| formula | symmetry | case | functional | result |
|---|---|---|---|---|
| YZr2N3 | P4/mmm | - | DFT (r2SCAN) | bulk modulus K 223 GPa |
| Zn8Al16O31 | R3m | - | DFT (r2SCAN) | modulus of rigidity 107 GPa; Young's modulus 272 GPa |
| SiTe2 | I-42d | temperature: 300 | DFT (r2SCAN) | lattice thermal conductivity κL in the c direction at 300 K from the phonon BTE with the r2SCAN functional 3.62 W/m-K |
| NaC6 | P6/mmm | - | r2SCAN+rVV10 | net spin moment 0.00 μB/atom |